Simulation summary

Calculations on electrons in CsAs3O8 (space group C2/c) with HSE06+SOC yield a peak τ-scaled power factor σS²/τ at 300 K of 2.9 ×10¹⁰ W/(m K² s), a peak τ-scaled power factor σS²/τ at 600 K of 7.8 ×10¹⁰ W/(m K² s) and a peak τ-scaled power factor σS²/τ at 900 K of 14 ×10¹⁰ W/(m K² s).